{"formula": "CsRbCu2ZrSe4", "sg": "P2", "xc": "r²SCAN+rVV10", "Cs 5p electron count per atom (filled states)": 6.0, "Cs 5p-band center vs. VBM (occupied states) [eV]": -8.48, "Rb 4p electron count per atom (filled states)": 6.0, "Rb 4p-band center vs. VBM (occupied states) [eV]": -11.31, "Cu 3d electron count per atom (filled states)": 9.7, "Cu 3d-band center vs. VBM (occupied states) [eV]": -1.64}
{"formula": "ScCoRuSi", "sg": "F-43m", "xc": "r2SCAN", "Sc 3d electron count per atom (filled states)": 2.0, "centre of gravity of the occupied Sc 3d states with respect to the Fermi energy [eV]": -2.99, "Co 3d electron count per atom (filled states)": 8.0, "centre of gravity of the occupied Co 3d states with respect to the Fermi energy [eV]": -2.11, "Ru 4d electron count per atom (filled states)": 7.6, "centre of gravity of the occupied Ru 4d states with respect to the Fermi energy [eV]": -2.94}
{"formula": "La4SbAs2P", "sg": "P2/m", "xc": "r²SCAN+rVV10", "formation energy [eV/atom]": -1.72}
{"formula": "Na3Ca2USe6", "sg": "C2/m", "xc": "r²SCAN+rVV10", "calculated energy band gap [eV]": 1.43}